Computed values

MoP(10-10) (P6_3/mmc, no. 194), 5.5 Å thick film by PBEsol → nearest-neighbor distance averaged over all atoms 2.397 Å, slab thickness d between the centres of the outermost atoms 4.690 Å, separation of the closest pair of atoms 2.371 Å